tetragonal AlInAs2 (112) [zincblende (110)]/cubic AlAs (110) interface
functional: r2SCAN+rVV10
remark: not checked against measurements
valence offset (film less substrate): 0.39 eV
conduction offset (film less substrate): -0.16 eV

α-SnWO4 (010)/chalcopyrite AgAlTe2 (101) interface
functional: r2SCAN+rVV10 with HSE06 band edges
valence offset (film less substrate): -0.73 eV
conduction offset (film less substrate): -0.92 eV

P-4m2 AlGaAs2(100) [zincblende (110)] on Fd-3m Ge(110)
functional: r2SCAN+rVV10 with dielectric-dependent hybrid r2SCAN band edges
remark: not checked against measurements
valence offset (film less substrate): -1.01 eV
conduction offset (film less substrate): 0.23 eV

tetragonal AgGaS2 (103)/tetragonal CuInSe2 (103) interface
functional: HSE06
remark: not checked against measurements
valence offset (film less substrate): -0.78 eV
conduction offset (film less substrate): 0.76 eV

monoclinic Ag2ZnSiO4 (010)/tetragonal ZrO2 (100) interface
functional: r2SCAN+rVV10 with HSE06 band edges
valence offset (film less substrate): 0.76 eV
conduction offset (film less substrate): -2.75 eV

monoclinic PbTi3O7 (001)/zircon-type HfSiO4 (100) interface
functional: r2SCAN+rVV10 with HSE06 band edges
valence offset (film less substrate): 1.39 eV
conduction offset (film less substrate): -2.61 eV

orthorhombic Ba2ZnBi2 (010)/trigonal SrMg2N2 (10-11) interface
functional: r2SCAN+rVV10 with HSE06 band edges
valence offset (film less substrate): 1.14 eV
conduction offset (film less substrate): -1.78 eV

F-43m CdSe(110) on P-4m2 AlInAs2(112) [zincblende (110)], fit 2
functional: r2SCAN+rVV10 with dielectric-dependent hybrid r2SCAN band edges
remark: not checked against measurements
valence offset (film less substrate): -0.94 eV
conduction offset (film less substrate): -0.77 eV

cubic AlP (100)/tetragonal ZnSiAs2 (100) interface, coincidence cell 3
functional: r2SCAN+rVV10 with HSE06 band edges
remark: not checked against measurements
valence offset (film less substrate): -1.03 eV
conduction offset (film less substrate): -0.46 eV

I-42m Cu2HgGeS4(110) on R-3m KErTe2(10-14)
functional: r2SCAN+rVV10 with HSE06 band edges
remark: 4f levels left out
valence offset (film less substrate): -0.44 eV
conduction offset (film less substrate): -1.01 eV

Fm-3m SrS(100) on P4/nmm BaHBr(001)
functional: r2SCAN+rVV10 with HSE06 band edges
valence offset (film less substrate): 0.83 eV
conduction offset (film less substrate): 0.17 eV

cubic TiPtSn (110)/cubic InP (110) interface
functional: r2SCAN+rVV10 with HSE06 band edges
valence offset (film less substrate): 1.19 eV
conduction offset (film less substrate): 1.01 eV

orthorhombic SrZnO2 (001)/cubic K2PdCl6 (111) interface
functional: r2SCAN+rVV10 with HSE06 band edges
valence offset (film less substrate): 0.80 eV
conduction offset (film less substrate): 2.52 eV

cubic CuBr (100)/tetragonal ZnGeAs2 (100) interface, coincidence cell 2
functional: r2SCAN+rVV10
remark: not checked against measurements
valence offset (film less substrate): 0.44 eV
conduction offset (film less substrate): 0.71 eV

cubic InP (110)/cubic ZnSe (110) interface
functional: r2SCAN+rVV10 with dielectric-dependent hybrid r2SCAN band edges
valence offset (film less substrate): 0.76 eV

orthorhombic Ge2ON2 (110)/trigonal La2O3 (01-11) interface
functional: r2SCAN+rVV10 with HSE06 band edges
valence offset (film less substrate): 0.08 eV
conduction offset (film less substrate): -0.73 eV